Calculated properties

CaSn₂Br₆ (calcium tin bromide) (R3̄m) | SOGGA | conduction-band effective mass: 0.41 m₀
GaAl₂As₂Sb (I4̄m2), at 3 GPa | HSE06 hybrid DFT | calculated lowest direct band-gap energy E_dir: 1.938 eV
ZrNbAl4 (F-43m) | HSE06 hybrid DFT | mean atomic volume: 17 Å³ per atom
Al₈N₅P₃ (P3m1) | DFT (PBEsol) | elastic Debye temperature θD: 611.1 K